{"formula": "clean Si(001)-2x1 with its in-plane lattice constant changed by −1.5%", "case": "neutral Al atom on Si's site, 2.29 nm² surface cell", "xc": "rev-vdW-DF2//r2SCAN+rVV10", "remark": "r2SCAN+rVV10 missed its lab check; includes a rearrangement of the surface; may include the trapping of the dopant's carrier", "E_seg, 9th → 2nd layer (negative if favorable) [eV]": -0.54, "E(layer 3, under a dimer row) − E(layer 9) [eV]": -0.63, "E(layer 4, under a dimer row) − E(layer 9) [eV]": -0.17}
{"formula": "H-terminated Si(001)-(2×1) under +1.5% in-plane strain", "case": "neutral S atom on Si's site, 2.44 nm² surface cell", "xc": "HSE06-D3(BJ)//r2SCAN+rVV10", "remark": "r2SCAN+rVV10 missed its lab check; includes a rearrangement of the surface; its electronic state is in doubt; may include the trapping of the dopant's carrier", "E_seg, 9th → 2nd layer (negative if favorable) [eV]": -0.53}
{"formula": "clean Si(001)-2×1 terminated by a monolayer of Sb", "case": "neutral Pb atom on Si's site, 2.36 nm² surface cell", "xc": "rev-vdW-DF2//r2SCAN+rVV10", "remark": "r2SCAN+rVV10 missed its lab check", "E_seg, 9th → 2nd layer (negative if favorable) [eV]": -0.53, "energy change on moving the atom from the ninth to the third layer, between dimer rows [eV]": -0.36, "ΔE_seg (L9 → L4, trough site between dimer rows), <0 favourable [eV]": -0.26, "E(layer 4, under a dimer row) − E(layer 9) [eV]": 0.13, "energy change on moving the atom from the ninth to the sixth layer [eV]": -0.02}
{"formula": "clean diamond(001)-2×1", "case": "neutral Ge atom on C's site, 1.01 nm² surface cell", "xc": "ωB97M-V//r2SCAN+rVV10", "remark": "r2SCAN+rVV10 missed its lab check; its electronic state is in doubt", "E_seg, 9th → 2nd layer (negative if favorable) [eV]": -3.16, "energy change on moving the atom from the ninth to the third layer, between dimer rows [eV]": -2.64, "ΔE_seg (L9 → L4, trough site between dimer rows), <0 favourable [eV]": -1.93, "E(layer 4, under a dimer row) − E(layer 9) [eV]": 1.68, "energy change on moving the atom from the ninth to the sixth layer [eV]": -0.09}